Computed values

K2Lu2MnO5 in P3m1 by DFT-r2SCAN -> maximum local magnetic moment 3.91 μ_B, magnetic polarization J 0.00 T, ferromagnetic stabilization energy relative to the lowest competing magnetic order -183 meV per magnetic atom
K2TeO4 in I4/mmm by r2SCAN+rVV10 -> E_form -1.61 eV per atom